Simulation summary

gaseous OsOCl, name: chlorooxoosmium
functional: ωB97M-V//ωB97X-D3(BJ)
contribution of osmium 5d atomic orbitals to the molecular orbital that loses an electron on vertical ionization: 93 %
contribution of chlorine 3p atomic orbitals to the molecular orbital that loses an electron on vertical ionization: 6 %
root-mean-square radius of the orbital emptied on vertical ionisation: 1.2 angstrom

gaseous OsF2, name: osmium difluoride
functional: ωB97M-V//ωB97X-D3(BJ)
contribution of osmium 5d atomic orbitals to the molecular orbital that loses an electron on vertical ionization: 100 %
root-mean-square radius of the orbital emptied on vertical ionisation: 1.1 angstrom

gaseous OsS3, name: osmium trisulfide
functional: ωB97M-V//ωB97X-D3(BJ)
contribution of osmium 5d atomic orbitals to the molecular orbital that loses an electron on vertical ionization: 73 %
contribution of osmium 6s atomic orbitals to the molecular orbital that loses an electron on vertical ionization: 19 %
contribution of sulfur 3p atomic orbitals to the molecular orbital that loses an electron on vertical ionization: 8 %
root-mean-square radius of the orbital emptied on vertical ionisation: 1.3 angstrom

gaseous OsF4, name: osmium tetrafluoride
functional: ωB97M-V//ωB97X-D3(BJ)
remark: a ground state's spin is unsure
contribution of osmium 5d atomic orbitals to the molecular orbital that loses an electron on vertical ionization: 56 %
contribution of fluorine 2p atomic orbitals to the molecular orbital that loses an electron on vertical ionization: 42 %
root-mean-square radius of the orbital emptied on vertical ionisation: 1.4 angstrom